Calculated properties

hydroxylated (101) face of α-cristobalite (SiO₂) bearing 4.9 Q³ silanols per nm², etch step (*O)3Si(OH) + HCOOH(g) → (*O)2Si(OCHO)(OH) + *OH (HCOOH breaking the Si-O back bond), 1.63 nm² supercell; HSE06-D3(BJ)//r2SCAN+rVV10 with a ωB97M-V cluster correction (remark: not checked against measurements); ΔE_ads prior to reaction (< 0 when bound): -0.80 eV; ΔE (separated reactants → product): 0.65 eV
Si(100)-(2×1):H with one H per dimer atom, etch step (*Si)2(*SiH)SiH + HCl(g) → (*Si)(*SiH)SiHCl + *SiH (HCl breaking the Si-Si back bond; biaxially strained by +2%), 1.23 nm² supercell; RPBE//r2SCAN+rVV10 (remark: not checked against measurements); ΔE_ads prior to reaction (< 0 when bound): 0.15 eV; ΔE (separated reactants → product): 0.13 eV